amorphous Ru70Ta30 (a-Ru70Ta30) (ISPIN = 1, neighbour if dij < ri + rj + 0.45 Å (covalent radii)) was studied in r2SCAN (remark: a learned potential made the glass), where its mean Ru-Ru distance equals 2.78 Å, its mean Ru-Ta distance equals 2.84 Å and its mean Ta-Ta distance equals 3.23 Å.